{"formula": "hexagonal intermetallic VAu3", "sg": "P6_3/mmc, no. 194", "case": "(0001)-oriented surface, 6.9 Å film", "xc": "DFT (r2SCAN)", "remark": "not the ground state", "magnetic moment [μB per atom]": 0.83}